Computed values

We ran HSE06 with spin–orbit coupling on BaAg2SiSe4 (I222, orthorhombic) and found that its intrinsic carrier concentration ni at T = 600 K is 7.9e+13 cm^-3 and its intrinsic carrier concentration ni at T = 900 K is 8.6e+15 cm^-3.

When Ba3Ir(CN)3 (P63/m, hexagonal) is calculated with r2SCAN with spin–orbit coupling (remark: The undoped crystal's own electrons and holes change the coefficient by 10 μV/K or more up to 10¹⁸ per cm³ at 600 K and up to 10¹⁹ at 900 K, and the second set's often at heavier doping and lower temperature too. Those values, of which some even have their sign reversed, hang on the gap, and on giving electrons and holes the same relaxation time. r2SCAN usually makes a gap too narrow. HSE06 gives these bands a gap of 1.15 eV), the intrinsic carrier concentration ni at T = 600 K is 2e+17 cm^-3 and the intrinsic carrier concentration ni at T = 900 K is 3.3e+18 cm^-3.

When ErBi (Fm-3m) is calculated with hybrid DFT (HSE06), the intrinsic carrier concentration ni at T = 300 K is 4.1e+20 cm^-3, the intrinsic carrier concentration ni at T = 600 K is 4.3e+20 cm^-3 and the intrinsic carrier concentration ni at T = 900 K is 4.5e+20 cm^-3.

We ran r2SCAN with spin–orbit coupling on Pb(SeO3)2 (P21/c) and found that its intrinsic carrier concentration ni at T = 900 K is 2e+15 cm^-3.

When marcasite FeTe2 (Pnnm) is calculated with r2SCAN with spin–orbit coupling (remark: The undoped crystal's own electrons and holes change the coefficient by 10 μV/K or more up to 10¹⁹ per cm³ at 600 K and up to 10²⁰ at 900 K, and the second set's often at heavier doping and lower temperature too. Those values hang on the gap, and on giving electrons and holes the same relaxation time. r2SCAN usually makes a gap too narrow), the intrinsic carrier concentration ni at T = 300 K is 1.2e+16 cm^-3, the intrinsic carrier concentration ni at T = 600 K is 2.3e+18 cm^-3 and the intrinsic carrier concentration ni at T = 900 K is 2e+19 cm^-3.

When MgHg2Te3 (Cmc21) is calculated with r2SCAN with spin–orbit coupling (remark: The undoped crystal's own electrons and holes change the coefficient by 10 μV/K or more up to 10¹⁸ per cm³ at 600 K and up to 10¹⁹ at 900 K, and the second set's often at heavier doping and lower temperature too. Those values, of which some even have their sign reversed, hang on the gap, and on giving electrons and holes the same relaxation time. r2SCAN usually makes a gap too narrow. HSE06 gives these bands a gap of 0.83 eV), the intrinsic carrier concentration ni at T = 300 K is 8e+13 cm^-3, the intrinsic carrier concentration ni at T = 600 K is 5e+16 cm^-3 and the intrinsic carrier concentration ni at T = 900 K is 5.8e+17 cm^-3.

When Nb2Rh2GaSb (niobium rhodium gallium antimonide) (I-42d, tetragonal) is calculated with HSE06 with spin–orbit coupling, the intrinsic carrier concentration ni at T = 600 K is 7.8e+15 cm^-3 and the intrinsic carrier concentration ni at T = 900 K is 3.6e+17 cm^-3.

When SbAsTe3 (C2/m, monoclinic) is calculated with r2SCAN with spin–orbit coupling (remark: The undoped crystal's own electrons and holes change the coefficient by 10 μV/K or more up to 10¹⁸ per cm³ at 300 K, up to 10¹⁹ at 600 K and up to 10²⁰ at 900 K, and the second set's often at heavier doping and lower temperature too. Those values, of which some even have their sign reversed, hang on the gap, and on giving electrons and holes the same relaxation time. r2SCAN usually makes a gap too narrow. HSE06 gives these bands a gap of 0.35 eV), the intrinsic carrier concentration ni at T = 300 K is 3.2e+17 cm^-3, the intrinsic carrier concentration ni at T = 600 K is 7.3e+18 cm^-3 and the intrinsic carrier concentration ni at T = 900 K is 3.2e+19 cm^-3.